Formula  System  Functional  Remark  Result
InGaZnO4 (R3m) with Y on 6.25% of the Zn sites (7.7×10²⁰ cm⁻³)  crystal with Ga and Zn in separate layers, periodic array of neutral dopants, at the undoped r2SCAN lattice, no spin-orbit coupling  LAK on r²SCAN geometries  the same calculation in HSE06 missed its lab check  theoretical ΔEg (undoped host, same electron density, jellium background) 0.010 eV; upward shift of the absorption onset energy (pristine host, same electron density, uniform neutralising background) 0.990 eV; electron optical effective mass (undoped host, same electron concentration, jellium background) 0.393 m_0; bare plasma frequency ωp of the dopant-free host with equally many electrons in jellium 1.64 eV
cubic BN (F-43m) with Be/(Be+B) = 6.25% (5.3×10²¹ cm⁻³)  neutral dopants arranged periodically, fixed undoped r2SCAN cell, without spin-orbit interaction  LAK on r²SCAN geometries  the same calculation in HSE06 missed its lab check  theoretical carrier-induced bandgap shift at matched hole density (undoped host, uniform neutralising background) 0.107 eV; optical effective mass for the same hole doping modelled by a uniform neutralising background instead of dopants 0.758 m_0; unscreened plasma energy of the pristine host with as many holes and a uniform compensating background charge 3.11 eV
GaP (F-43m) with Be on 1.56% of the Ga sites (3.9×10²⁰ cm⁻³)  periodic array of neutral dopants, at the undoped r2SCAN lattice, no spin-orbit coupling  r²SCAN  the same calculation in HSE06 missed its lab check  theoretical carrier-induced bandgap shift at matched hole density (undoped host, uniform neutralising background) 0.012 eV; optical effective mass for the same hole doping modelled by a uniform neutralising background instead of dopants 0.441 m_0; unscreened plasma energy of the pristine host with as many holes and a uniform compensating background charge 1.10 eV
F-43m GaP containing 7.7×10²⁰ cm⁻³ of Be_Ga defects (3.12% of Ga sites)  neutral dopants arranged periodically, fixed undoped r2SCAN cell, without spin-orbit interaction  r²SCAN  the same calculation in HSE06 missed its lab check  theoretical carrier-induced bandgap shift at matched hole density (undoped host, uniform neutralising background) 0.024 eV; optical effective mass for the same hole doping modelled by a uniform neutralising background instead of dopants 0.458 m_0; unscreened plasma energy of the pristine host with as many holes and a uniform compensating background charge 1.52 eV
R3m InGaZnO4 with 11.1% of the Zn atoms replaced by P (1.4×10²¹ cm⁻³)  crystalline, Ga and Zn in distinct layers, ordered neutral dopants, lattice constants fixed at pristine r2SCAN values, dopant site symmetry m, SOC neglected  HSE06 on r²SCAN geometries  this method missed its lab check; the host is distorted throughout the cell; another form is close in energy, and other methods may prefer it  theoretical ΔEg (undoped host, same electron density, jellium background) -0.130 eV; upward shift of the absorption onset energy (pristine host, same electron density, uniform neutralising background) 1.257 eV; electron optical effective mass (undoped host, same electron concentration, jellium background) 0.443 m_0; bare plasma frequency ωp of the dopant-free host with equally many electrons in jellium 2.06 eV
F-43m CdTe containing 9.0×10²⁰ cm⁻³ of Cu_Cd defects (6.25% of Cd sites)  non-SOC calculation, ordered array of charge-neutral dopants, undoped r2SCAN+rVV10 cell parameters  TASK on r²SCAN geometries  the same calculation in HSE06 missed its lab check  theoretical carrier-induced bandgap shift at matched hole density (undoped host, uniform neutralising background) 0.033 eV; optical gap widening in a charged cell of the undoped host with as many holes and a uniform negative background 0.394 eV; optical effective mass for the same hole doping modelled by a uniform neutralising background instead of dopants 0.646 m_0; unscreened plasma energy of the pristine host with as many holes and a uniform compensating background charge 1.39 eV